| Compound | Case | Method | Remark | Activation barrier relative to the adsorbed reactants [eV] | Barrier height relative to the separated reactants [eV] | Reverse barrier (from the adsorbed state) [eV] | Overall activation barrier ΔE‡ (largest uphill difference between any state and a subsequent one) [eV] |
|---|---|---|---|---|---|---|---|
| α-cristobalite SiO2(101) surface with 4.9 single silanols/nm² | etch step (*NH)2(*O)SiF + H(g) → (*NH)2SiHF + *O• (H• breaking the Si-O back bond, from the Si side; NH in place of two of the site's O neighbours), 1.63 nm² cell | r2SCAN+rVV10 | this method missed its lab check on barriers; a lower path may exist; semilocal DFT tends to lower or remove radicals' barriers; the saddle may be that of another motion | 2.17 | 2.06 | 1.26 | 2.17 |